fluorine-passivated Si$_{0.5}$Ge$_{0.5}$(100)-2×1 surface with a single F bonded to every dimer atom, etch step F2(g) → F (on a further Ge and a further Ge) + F (on the site's own Ge), with the surface's Ge-Ge parted (the first reaction of F2 near the Ge-Si back bond of (*Ge)(*Si)GeF2; once the site has reacted with 1 F2), at a site with one Ge that starts bonded to F at 1.72, F at 1.78, Si at 2.40 and Ge at 2.43 Å, 1.22 nm² cell
functional: r²SCAN+rVV10
remark: one random arrangement of the alloy
outward dipole moment of the cell with the products adsorbed, relative to the unreacted surface: -0.11 e Å

alpha-Al2O3 in R-3c, C on O's site next to La on Al's site, in its lowest form at each charge
functional: DD-r²SCAN
remark: its two charges lie on unlike sites or axes; not checked against measurements
(0/-) defect level above the top of the valence band: 5.43 eV
shift per unit pressure of the (0/-1) defect level measured from the valence band edge, E$_{T}$ − E$_{V}$: 16 meV/GPa
d(E$_{C}$ − E$_{T}$)/dp, 0/-1 level: 34 meV/GPa